Crystal  Space group  Theory  Remark  Result
Na3AuCl4  I4/mmm  PET-OMat-S (machine-learned potential)  -  shear modulus (Hill average) 10.02 GPa; Young's modulus (Hill average) 26.99 GPa; elastic constant C11 48.00 GPa; elastic constant C12 21.41 GPa; elastic constant C13 23.86 GPa; elastic constant C33 34.09 GPa
GeSb2O6  P-31m  GGA-PBEsol  without LO-TO splitting  top optical phonon 634 cm-1